DFT results

r2SCAN gives the point defect Sn(In) (site 4 of 8) in ordered InP0.75As0.25 (space group P3m1, #156) (on 1 of 24 sublattice sites) (remark: doubtful) a total spin moment ms of the cell of 0.481 μ_B and a max. atomic spin moment ms of 0.070 μ_B.

PBEsol predicts that Co substituting for Al (site 2 of 2) in Sc3In3Al2N8 (space group P3m1) (1 in 4) has a total spin moment ms of the cell of 4 μ_B and a max. atomic spin moment ms of 2.484 μ_B.

r2SCAN predicts that the point defect N(i)^{×} in Co2Ni5Pt5 (space group C2/m, #12) (36 atoms per supercell) (remark: doubtful) has a total spin moment ms of the cell of 29.19 μ_B.

r2SCAN gives the point defect Li(i)^{×} in Ba2Cu2S5U (space group C2/m, #12) (30 atoms per supercell) a total spin moment ms of the cell of 7 μ_B and a max. atomic spin moment ms of 2.281 μ_B.